First-principles data

r²SCAN-D4//ωB97X-D3(BJ) predicts that the gas-phase EI fragmentation pathway Nb(NH2)3 + e⁻ → [Nb(NH2)2]⁺ + NH2 + 2e⁻ (remark: not checked against measurements) has a minimum energy thermochemically required for the reaction at 0 K of 10.04 eV.

one-shot HSE06 on r²SCAN+rVV10 orbitals and geometries gives a free-standing (011) film of 8 cation layers cut from monoclinic (P21/c) Hf0.5Zr0.5O2 (Hf and Zr in alternate planes, with 4 H2O taken up on each face per 38 Å² cell) (remark: not checked against measurements; some molecules are loosely bound and turn easily; sensitive to the arrangement of H; the k-mesh can miss a band edge) an electron affinity (EA) from the bulk conduction band minimum, higher-vacuum-level face of 0.60 eV and an EA (bulk band edge, lower-vacuum-level surface) of 0.54 eV.

r²SCAN predicts that an O atom (neighbours In at 2.09 Å (which has 5 O), In at 2.09 Å (5 O), In at 2.15 Å (6 O); 2.42 Å from the defect) at an O vacancy (charge +2; the missing O was bonded to 3 In and 1 Ga; nearest metals Ga at 2.0 Å, In at 2.3 Å, In at 2.5 Å, In at 2.7 Å and In at 3.3 Å) in amorphous In-Ga-O with In:Ga = 1:1 (remark: not checked against measurements; a learned potential made the glass; without the cell's charged background, about 0.2 eV higher per unit of positive charge; with the core hole its sign may differ) has an initial-state O 1s core-level binding energy shift relative to the O average in the defect-free film of 0.08 eV and an initial-state oxygen 1s core-electron binding energy minus that of the same atom without the defect of 0.58 eV.

GGA-PBEsol gives vacancies created by randomly removing Si atoms in tetragonal Mo5Si3 in I4/mcm, No. 140 (defect-to-lattice-site ratio 6.2:100, corresponding to 17% of the silicon positions) an rms displacement u_rms of atoms from their lattice sites of 0.08 Å and a largest principal strain against the perfect crystal at equal volume (in any cell, uncertain by up to 2 points) of 0.9 %.